DFT results

Formula, Theory, Remark, Adsorption energy referenced to the isolated gas-phase atom (negative if bound) [eV]
sulfur adatom on tantalum (110), DFT (PBEsol), not checked against measurements, -7.079